{"compound": "CsCl-type InRh", "space_group": "Pm3̄m, No. 221", "system": "+0.5% [111] uniaxial strain", "method": "SevenNet-l3i5 (machine-learned potential)", "strain energy [meV per atom]": 0.165, "applied uniaxial stress (σ > 0 for tension) [GPa]": 0.613}
{"compound": "PuPd2Si2", "space_group": "I4/mmm", "system": "+2.4% biaxial strain in the (110) plane, other dimensions held", "method": "PET-OMat-S (machine-learned potential)", "strain energy [meV per atom]": 17.71, "average in-plane normal stress (+ tensile, − compressive) [GPa]": 6.457}